Cu$_{3}$In (I4/mmm), (100) surface plane, thickness t = 9.5 Å; DFT-HSE06 (remark: doubtful: it includes the strain energy of another functional's geometry); specific surface energy 1.2 J/m^2
TiVMo$_{2}$N$_{4}$ (P$\bar{6}$m2), (11$\bar{2}$0) surface plane, thickness t = 7.0 Å; HSE12 (remark: doubtful: it includes the strain energy of another functional's geometry); specific surface energy 2.9 J/m^2
Ba5P4 (Cmce), (001) surface, 8.3 Å film; DFT-PBEsol; specific surface energy 0.4 J/m^2
LaZrSi (P4/nmm), (100) surface plane, thickness t = 6.4 Å; DFT-r2SCAN; specific surface energy 1.4 J/m^2